Simulation summary

monoclinic HfO2 [P21/c, No. 14], Si–Al complex (SiHf–AlHf), charge 0, spin 1/2, about C1 symmetry, nucleus: Hf with 7 O at 2.02 to 2.29 Å, 2.15 Å from the atom with the most spin
functional: HSE
remark: a lower, rearranged state exists
Voronoi atomic spin population ρ: -0.004 electrons
atomic d spin population ρd (PAW sphere): -0.005 electrons

4H-SiC [P63mc], Be on C's site, 4H polytype, charge +3, spin 1/2, on the quasi-cubic site of C, about C1 symmetry, nucleus: Si with 4 C at 1.87 to 1.89 Å, 3.07 Å from the atom with the most spin
functional: PBEsol on HSE06 geometries
Voronoi atomic spin population ρ: 0.008 electrons